First-principles data

gaseous SnMe3(dmae)⁻, doublet, anion of: (2-dimethylaminoethoxo)trimethyltin | ωB97X-D3(BJ) (remark: the ion is at best metastable) | minimum C-Sn-N angle: 86 deg | θ_max(C–Sn–N): 150 deg | minimum C-Sn-O angle: 89 deg | θ_max(C–Sn–O): 167 deg | N-Sn-O bond angle: 23 deg